First-principles data

DFT-HSE06 predicts that Cs substituting for Ba in BaPtBi (P6̄m2) (1 out of 8) has a density of states within about 0.4 eV of the Fermi level of 0.489 states/eV per atom.

r2SCAN+rVV10 gives Mn substituting for Mo in TaWMo₂N₄ (P3̄m1) (1 out of 8) a density of states within about 0.4 eV of the Fermi level of 0.347 states/eV per atom, a spin polarisation near the Fermi level of 9.75 %, a net spin moment of the cell of 3.536 μB and a largest spin moment on one atom of 3.571 μB.

DFT-PBEsol gives a neutral vacant Ni site in CaMgNiGe₂ (I4̄m2) (25 atoms/cell) a density of states within about 0.4 eV of the Fermi level of 0.431 states/eV per atom.

DFT-r2SCAN predicts that YLu₂Sc₃Pd₆ (Immm) has a density of states within about 0.4 eV of the Fermi level of 0.599 states/eV per atom.

DFT-PBEsol predicts that Bi substituting for Al (site 1 of 2) in Al₄Zr₂C₅ (R3̄m) (1 out of 12) has a density of states within about 0.4 eV of the Fermi level of 0.087 states/eV per atom.

DFT-r2SCAN gives Cu substituting for Ni (site 1 of 4) in Co₂PtNi₉ (P4/mmm) (dopant: Cu, 11.1%) a density of states within about 0.4 eV of the Fermi level of 1.087 states/eV per atom, a spin polarisation near the Fermi level of -69.59 %, a net spin moment of the cell of 9.597 μB and a largest spin moment on one atom of 1.976 μB.

DFT-r2SCAN gives Ni substituting for Ag in LaAg₄Zn (F4̄3m) (1 out of 16) a density of states within about 0.4 eV of the Fermi level of 0.478 states/eV per atom.

DFT-HSE06 predicts that Ta substituting for Nb in Y₂NbIr₃ (P6₃/mmc) (1 out of 6) has a density of states within about 0.4 eV of the Fermi level of 0.518 states/eV per atom.

DFT-HSE06 gives Cs substituting for Ba in BaCa₂Mg (C2/m) (1 out of 8) a density of states within about 0.4 eV of the Fermi level of 0.926 states/eV per atom.

DFT-r2SCAN gives C substituting for P in Sr₄PSe₂ (P2₁/m) (1 out of 4) a density of states within about 0.4 eV of the Fermi level of 0.357 states/eV per atom.

DFT-r2SCAN gives the neutral H interstitial in Ca₃Pd₂Ag₇ (C2/m) (36 atoms/cell) a density of states within about 0.4 eV of the Fermi level of 0.378 states/eV per atom.

DFT-PBEsol gives In substituting for Ge in CePd₂Ge₂ (I4/mmm) (dopant: In, 10%) a density of states within about 0.4 eV of the Fermi level of 1.986 states/eV per atom, a spin polarisation near the Fermi level of 45.79 %, a net spin moment of the cell of 3.245 μB and a largest spin moment on one atom of 0.616 μB.

MS-B86bl predicts that Cd substituting for In in PdAu₄In₂ (Cmmm) (1 out of 8) has a density of states within about 0.4 eV of the Fermi level of 0.357 states/eV per atom.

TASK gives Ru₂CoNi₂Al₃ (R3m) a density of states within about 0.4 eV of the Fermi level of 0.530 states/eV per atom, a spin polarisation near the Fermi level of -49.77 % and a largest spin moment on one atom of 2.280 μB.

DFT-r2SCAN gives AgAu₃In (C2/c) a density of states within about 0.4 eV of the Fermi level of 0.283 states/eV per atom.

r2SCAN+rVV10 predicts that La₈SiSb₅Bi₂ (I4̄2d) (dopants on mutually distant sites) has a density of states within about 0.4 eV of the Fermi level of 0.465 states/eV per atom.

SOGGA predicts that a neutral H interstitial in Zr5SnSb2 (C2/c) (32-atom cell) has a density of states within about 0.4 eV of the Fermi level of 0.766 states/eV per atom.

DFT-r2SCAN gives Ge substituting for P (6-fold site) in SrHfP₂ (R3m) (1 out of 14) a density of states within about 0.4 eV of the Fermi level of 0.207 states/eV per atom.

optB88-vdW gives a neutral Si-on-Ga antisite in Ta5GaSi2 (I4/mcm) (32-atom cell) a density of states within about 0.4 eV of the Fermi level of 0.302 states/eV per atom.

HLE17 predicts that Ag₂CuAl₂ (R3m) has a density of states within about 0.4 eV of the Fermi level of 0.293 states/eV per atom.

TASK predicts that CuCo3Ni2S8 (R3m) has a density of states within about 0.4 eV of the Fermi level of 0.457 states/eV per atom.

DFT-PBEsol gives a neutral Fe vacancy in Zr2Fe3Rh (P63/mmc) (36-atom cell) (remark: doubtful) a density of states within about 0.4 eV of the Fermi level of 1.019 states/eV per atom, a spin polarisation near the Fermi level of 0.47 %, a net spin moment of the cell of 2.978 μB and a largest spin moment on one atom of 1.630 μB.

TM gives CdSn₂Se₂S (I4/mmm) a density of states within about 0.4 eV of the Fermi level of 0.092 states/eV per atom.

DFT-r2SCAN gives HfRu₂FeC (C2/m) a density of states within about 0.4 eV of the Fermi level of 0.428 states/eV per atom.

DFT-PBEsol predicts that Ti substituting for Y in YPtPdIn (P6₃mc) (1 out of 8) has a density of states within about 0.4 eV of the Fermi level of 0.563 states/eV per atom.

optPBE-vdW predicts that a neutral Ru antisite on the Ni site (site 2 of 3) in Nb₂Ru₃Ni₃Al₄ (P1) (36 atoms/cell) has a density of states within about 0.4 eV of the Fermi level of 0.553 states/eV per atom.

DFT-r2SCAN gives a neutral vacant Y site in Y₂ZnAl (P4/mmm) (32 atoms/cell) a density of states within about 0.4 eV of the Fermi level of 0.630 states/eV per atom.

rev-vdW-DF2 predicts that a neutral vacant Ta site in TaV₂Ru (F4̄3m) (32 atoms/cell) has a density of states within about 0.4 eV of the Fermi level of 0.931 states/eV per atom.

rev-vdW-DF2 predicts that Hf₂TiSnTe₂S₆ (Pm) has a density of states within about 0.4 eV of the Fermi level of 0.240 states/eV per atom and an energy of mixing from Hf2TiSnS8 and Hf2TiSnTe8 in the P2/m structure of -6.178 meV/atom.

rev-vdW-DF2 predicts that La substituting for Ti (15-fold site) in Ti₅Ge₃ (P6₃/mcm) (1 out of 20) has a density of states within about 0.4 eV of the Fermi level of 0.794 states/eV per atom.

DFT-r2SCAN gives IrCoGa₂ (P4/mmm) a density of states within about 0.4 eV of the Fermi level of 0.298 states/eV per atom, a spin polarisation near the Fermi level of 16.83 % and a largest spin moment on one atom of 0.842 μB.

DFT-PBEsol predicts that Ca substituting for Hf (13-fold site) in Hf₅Te₄ (I4/m) (1 out of 15) has a density of states within about 0.4 eV of the Fermi level of 0.601 states/eV per atom.